Compound	Space group	Method	Reflectance (450 nm) [%]	Reflectance (550 nm) [%]	Reflectance (633 nm) [%]	Reflectance (650 nm) [%]
Zr2N	P4_2/mnm	r2SCAN	41	43	44	45
SrCaAu2In4	Amm2	r2SCAN	62	58	56	56
Ca2Ir2ZnIn3	Cm	r2SCAN	46	54	55	55
Ca2NiCuAs2	P-6m2	r2SCAN	33	32	32	34